Computed values

We ran harmonic transition-state theory on optB88-vdW//rev-vdW-DF2 on the reaction Co(EtCp)* → Co(cyclo[C(CHCH3)CHCHCHCH])* + H* on Co(0001) (remark: the same calculation in rev-vdW-DF2 missed its lab check on barriers; the barrier may be too low, as DFT didn't follow the whole path) and found that its lg(k_fwd/s⁻¹) at 200 °C is 2.7, its lg(k_fwd/s⁻¹) at 300 °C is 4.4, its lg(k_fwd/s⁻¹) at 400 °C is 5.6 and its log₁₀(k_−1/s⁻¹), reverse step, per site with θ = 1 for each reacting adsorbate, T = 300 °C is 6.3. We ran DFT-LDA on the tetragonal (P42/nmc) phase of Hf0.5Zr0.5O2 doped with Cr on 18.8% of cation sites, with 4.69% of the O sites vacant for charge compensation (fully relaxed Hf13Zr13Cr6O61 supercell, one special quasi-random structure) (remark: not checked against measurements; the tetragonal cell is distorted, and is tetragonal only on average) and found that its minimum pseudocubic lattice parameter is 4.995 Å, its intermediate pseudocubic lattice constant is 4.995 Å and its max(apc, bpc, cpc) is 5.093 Å. We ran r²SCAN+rVV10//rev-vdW-DF2 on Rh(CH3)(PF3)2 on Al/Rh-terminated RhAl(110) (remark: the same calculation in rev-vdW-DF2 missed its lab check) and found that its formation energy with Rh(s), CH4(g), HF(g), PH3(g) and H2(g) as reference species is -4.85 eV. We ran rev-vdW-DF2//PBE0-D3(BJ) on the gas-phase reaction Al(CH3)2Br → Al(CH2)Br + CH4 (remark: the same calculation in ωB97M-V missed its lab check on main-group barriers) and found that its ΔH‡_298 (single step) is 301.4 kJ/mol. When the point defect Cr_i in rhombohedral molybdenum disulfide is calculated with HSE06 hybrid DFT (remark: a lower state may be missing; a less sure level; may be too deep; less sure for a partly filled d or f shell; this method missed its lab check), the transition level ε(0/+1) measured from the VBM is 1.27 eV and the donor ionization energy (0/+1) is 0.07 eV. We ran HISS on Hf on Al's site in alpha-Al2O3 in R-3c (net spin 0 μB at charge -1 and 1 μB at charge -2) (remark: such barriers missed their lab check, and real ones can be far lower) and found that its classical barrier to electron trapping by the defect in charge state -1, from configuration-coordinate curves is 0.06 eV and its Marcus activation energy for electron capture by the defect in charge state -1 is 0.07 eV. We ran PBEsol + defect scattering theory on off-center substitutional N at the Si site in PdSi (palladium monosilicide) in No. 62 (remark: not checked against measurements) and found that its Δρ0,avg/c in the dilute limit is 33.9 μΩ cm per at.%. When Ti randomly substituted for Si in TiSi2 (titanium disilicide) in No. 63 (concentration 9% on the silicon sublattice, 6.1 per 100 sites overall) is calculated with r²SCAN on PBEsol geometries, the N(EF) is 0.36 states/(eV atom). We ran HSE06 on r²SCAN geometries on an In atom (bonded to 5 O; 3.98 Å from the defect) at an O vacancy (charge +2; the missing O was bonded to 2 In and 2 Zn; nearest metals Zn at 2.5 Å, Zn at 2.5 Å, In at 2.5 Å, In at 3.0 Å and Zn at 3.1 Å) in amorphous InGaZnO_x (In/Ga/Zn molar ratio 2/1/3) (remark: such values missed their lab check, which had only other elements; a learned potential made the glass) and found that its ¹¹⁵In NMR quadrupolar coupling parameter C_Q is 274 MHz. We ran HSE06 on r²SCAN+rVV10 geometries on AlN in the NaCl (B1) structure containing 33.3% chromium on the metal sites (fully relaxed Al32Cr16N48 supercell, one special quasi-random structure) (remark: the same calculation in r2SCAN+rVV10 missed its lab check; a structure has almost no gap, so the k-mesh may be too coarse; an electronic state is unsure; sensitive to the k-mesh or electronic state) and found that its relative energy with respect to the wurtzite phase is -203.1 meV per formula unit. When Si DB with Si_2O backbonding near the Al2O3/Si(001) interface (0.6 Å into the Si from interface 1, the upper (001) face of Si against Al2O3, total charge 0, reaction: Si• + H2 → Si-H + H) is calculated with r²SCAN+rVV10 + transition-state theory with a kT/h prefactor (remark: one path at one site in one model; the released atom ends up bonded, not free; may include a change elsewhere in the stack; the same calculation in HSE06 missed its lab check), the log10(kf/s⁻¹) with zero-point energy correction at 125 °C is 3.6 and the log10(kf/s⁻¹) with zero-point energy correction at 400 °C is 7.6. When the point defect Co_C in cubic diamond (carbon) (lowest-energy configuration for each charge state) is calculated with r2SCAN meta-GGA, the V_rel (q = -1, EF = VBM) is 8.7 Å3, the relaxation volume (charge state -1, electron reservoir at the CBM) is 7.9 Å3, the slope of defect formation energy vs. (001) biaxial tensile strain, charge state -1, Fermi level at VBM is -437 meV/%, the strain sensitivity of the defect formation energy under [110] uniaxial tensile stress, signed minimum over orientations (q = -1, Fermi level at VBM) is -259 meV/% and the upper limit over orientations of the formation energy vs. tensile strain slope, uniaxial stress along [110], charge -1, Fermi energy at the valence band edge is -172 meV/%.